Computed values

Q: What does r²SCAN+U+rVV10 give for CdI2-type TiCl$_{2}$?
A: The mean Bader charge on titanium atoms is 1.54 e and the mean Bader charge on chlorine atoms is -0.77 e.

Q: What does DFT (r2SCAN) give for InPt$_{5}$Sc$_{4}$ (P4/mmm, tetragonal)?
A: The λ at the reflectance dip is 410 nm and the reflectivity at the bottom of the spectral dip is 25 %.

Task: estimate the DFT (r2SCAN) result for PtV$_{8}$Nb$_{3}$ (R3m, rhombohedral).
Answer: Nb 4d orbital occupancy per atom 4.3, centroid of the occupied Nb 4d PDOS (E$_{F}$ = 0) -1.82 eV, V 3d orbital occupancy per atom 4.0, centroid of the occupied V 3d PDOS (E$_{F}$ = 0) -1.53 eV, Pt 5d orbital occupancy per atom 8.8 and centroid of the occupied Pt 5d PDOS (E$_{F}$ = 0) -4.04 eV

Q: What does DFT (r2SCAN) give for IrCaSiN (P4/nmm, tetragonal)?
A: The density of states at the Fermi level with spin-orbit coupling is 0.16 per eV per atom and the spin-orbit-corrected cohesive energy E$_{coh}$ is 5.64 eV atom⁻¹.